When Rh7Al (Fm-3m) (under biaxial strain of -2.25% in the (001) plane) is calculated with hybrid DFT (HSE06), the average DOS within approximately ±0.2 eV of the Fermi level is 0.448 states/eV per atom.
When Rh3Pt2Ni (C2/m) is calculated with OFR2, the average DOS within approximately ±0.2 eV of the Fermi level is 1.584 states/eV per atom, the spin polarization near the Fermi level is -3.61 % and the largest atomic spin magnetic moment is 0.782 Bohr magnetons.
We ran DFT (r2SCAN) on Tl2RuCl2Br4 (C2/m) (under biaxial strain of -2.25% in the (010) plane) and found that its average DOS within approximately ±0.2 eV of the Fermi level is 0.174 states/eV per atom, its spin polarization near the Fermi level is -99.57 %, its largest atomic spin magnetic moment is 1.499 Bohr magnetons, its energy difference ΔE with respect to the unstrained lattice is 2.783 meV per atom and its mean in-plane stress σ_∥ (positive = tensile) is -0.594 GPa.
We ran hybrid DFT (HSE06) on Mn2Ir (Fd-3m) and found that its average DOS within approximately ±0.2 eV of the Fermi level is 0.678 states/eV per atom, its spin polarization near the Fermi level is 33.51 % and its largest atomic spin magnetic moment is 1.894 Bohr magnetons.
When MnFeRhGe (F-43m) is calculated with DFT (r2SCAN), the average DOS within approximately ±0.2 eV of the Fermi level is 0.654 states/eV per atom, the average Fermi velocity is 2.100 10⁵ m/s, the spin polarization near the Fermi level is 63.34 %, the arithmetic mean of the Voigt and Reuss shear moduli is 75.36 GPa, the Young's modulus (Voigt–Reuss–Hill average) is 191.1 GPa and the elastic stiffness coefficient c11 is 189.8 GPa.
We ran hybrid DFT (HSE06) on Ga3Ge2 (R-3m) (remark: doubtful: it relaxed to a cell whose proportions differ from the given one's by over 8%) and found that its average DOS within approximately ±0.2 eV of the Fermi level is 0.298 states/eV per atom.
We ran hybrid DFT (HSE06) on BaIrIn2 (Cmcm) (at a pressure of 3 GPa) and found that its average DOS within approximately ±0.2 eV of the Fermi level is 0.369 states/eV per atom.
When PbInN (P4/nmm) is calculated with revTPSS, the average DOS within approximately ±0.2 eV of the Fermi level is 0.340 states/eV per atom.